Compound & Case & Method & Remark & Energy of mixing from TiSSe and ZrSSe as such sheets [meV/atom] \\
\hline
S4Se4TiZr3 & two-dimensional (2D) nanosheet & rev-vdW-DF2 & doubtful: it includes the strain energy of another functional's geometry & 16.27 \\